DFT results

Calculations on Au3Ni5 in I-4m2, #119 with TM (remark: doubtful: it includes the strain energy of another functional's geometry) yield a formation energy from the elements of 0.12 eV atom⁻¹.